hcp Hf [P63/mmc] | DFT (PBEsol) | electronic density of states near the Fermi level (within about 0.4 eV) 0.886 states/eV per atom
Au2Li3F5 [Immm, No. 71] | DFT (PBEsol) | electronic density of states near the Fermi level (within about 0.4 eV) 0.243 states/eV per atom
ReWTa2S8 [Pmm2, No. 25], neutral S vacancy (V_S) (next to 2 Ta and 1 W), 24-atom cell | rev-vdW-DF2 | electronic density of states near the Fermi level (within about 0.4 eV) 0.188 states/eV per atom
Mo2NbZrS8 [P3m1, No. 156] | vdW-DF-C09 | electronic density of states near the Fermi level (within about 0.4 eV) 0.277 states/eV per atom